Task: estimate the PBEsol result for Al3P2As in P3m1 (-0.75% uniaxial strain along [0001]).
Answer: mean transverse strain 0.165 %

Task: estimate the SevenNet-0 (machine-learned potential) result for Pb2HfNbO6 in P4/mmm.
Answer: formation energy -2.26 eV per atom